Simulation summary

Al2BP3 in P3m1
functional: DFT-HSE06
computed smallest direct gap: 2.121 eV

TiSnSe4 in P2221, on the lattice of TiSnS4
functional: ωB97X
computed smallest direct gap: 6.152 eV

Mg2Cd4S3Se3 in P3m1, +2% isotropic strain within the (0001) plane
functional: DFT-HSE06
computed smallest direct gap: 2.080 eV

half-Heusler TiPtGe in F-43m, at 10 GPa
functional: DFT-HSE06
computed smallest direct gap: 2.729 eV